DFT results

PBEsol predicts that phosphorus diffusion in the Rh lattice (remark: the same calculation in r2SCAN missed its lab check) has a migration barrier of the pair of substitutional P and a vacancy on Rh sites of 0.80 eV and a migration barrier of the P interstitial or interstitialcy of 2.21 eV.